Computed values

formula  theory  remark  result
V_N–Ga_B pair in isolated 1L h-BN  HSE06  not checked against measurements  formation energy when neutral (from solid Ga, α-B and N2 gas) 8.45 eV
Sb on W's site in free-standing monolayer 2H-WS2  HSE06  a lower bound, as the guest's own compounds aren't counted; not checked against measurements  defect formation energy in the neutral charge state, W-rich limit, elemental solid Sb reference 6.28 eV; defect formation energy in the neutral charge state, S-rich limit, elemental solid Sb reference 3.54 eV